formula & space group & case & method & remark & formation energy [eV] \\
\hline
BaLi2As2 & No. 139 & neutral Li vacancy, pure-element reservoirs, 45-atom supercell & MACE-MPA-0 (machine-learned potential) & - & 1.48 \\
NbZrHf2N4 & No. 123 & neutral Nb vacancy, pure-element reservoirs, 32-atom supercell & OFR2 & doubtful: it includes the strain energy of another functional's geometry & 0.59 \\
ordered HfS1.5Se0.5 & - & neutral Hf vacancy (next to 3 S and 3 Se) in a sheet, pure-element reservoirs, 36-atom supercell & SevenNet-l3i5 (machine-learned potential) & - & 7.21 \\
Zn2Rh4TiMg & No. 123 & neutral Rh-on-Mg antisite, pure-element reservoirs, 32-atom supercell & DFT-r2SCAN & - & 1.81 \\
La4Sb3O4 & No. 5 & neutral La vacancy (site 3 of 3), pure-element reservoirs, 33-atom supercell & DFT-HSE06 & doubtful: it includes the strain energy of another functional's geometry & 6.79 \\
NbK7As4 & No. 31 & neutral K vacancy (11-fold site), pure-element reservoirs, 24-atom supercell & r²SCAN+D3(BJ) & doubtful: it includes the strain energy of another functional's geometry & 1.59 \\
VHf3C2As2 & No. 156 & neutral As vacancy (next to 6 Hf), pure-element reservoirs, 32-atom supercell & DFT-r2SCAN & - & 2.46 \\
YLa5Sb6 & No. 12 & neutral native Sb interstitial, pure-element reservoirs, 36-atom supercell & DFT-HSE06 & doubtful: it includes the strain energy of another functional's geometry & 2.52 \\
Pb6S2SeTe3 & No. 5 & neutral O at an interstitial site, pure-element reservoirs, 36-atom supercell & optB86b-vdW & doubtful: it includes the strain energy of another functional's geometry & 0.02 \\
Bi3Sr5O & No. 69 & neutral Sr-on-Bi antisite (site 1 of 3), pure-element reservoirs, 36-atom supercell & DFT-r2SCAN & - & 3.86 \\
NaMnSi2O6 & C2/c & neutral Mn vacancy, 40-atom cell, from the pure elements & r²SCAN+rVV10 & - & 7.01 \\
Al3Cu3Ni2 & No. 189 & neutral Al-on-Ni antisite, pure-element reservoirs, 24-atom supercell & DFT-r2SCAN & - & 1.51 \\
PtRu2Sc3 & No. 164 & neutral Ru-on-Sc antisite (next to 4 Pt and 4 Ru), pure-element reservoirs, 36-atom supercell & r²SCAN-L & doubtful: it includes the strain energy of another functional's geometry & 2.79 \\
Ni3AuIn2 & P-6m2 & neutral Au-on-In antisite (9-fold site), 36-atom cell, from the pure elements & DFT-PBEsol & - & 1.24 \\
Co4Ir2TaTi & No. 25 & neutral Co vacancy (site 2 of 4), pure-element reservoirs, 32-atom supercell & r²SCAN+rVV10 & - & 1.21 \\
Al2GaAg3 & No. 59 & neutral H at an interstitial site, pure-element reservoirs, 24-atom supercell & DFT-HSE06 & doubtful: it includes the strain energy of another functional's geometry & 0.93 \\